DFT results

one H2 molecule on free-standing monolayer 1H-MoS2 with a vacancy of one Mo and all its six S neighbours, in its physisorption well by r2SCAN+rVV10 (remark: the molecule can also react with the sheet) => d(H–H) in the molecule 0.744 angstrom, maximum displacement of the membrane atoms 0.00 angstrom, total spin moment Ms 6 μB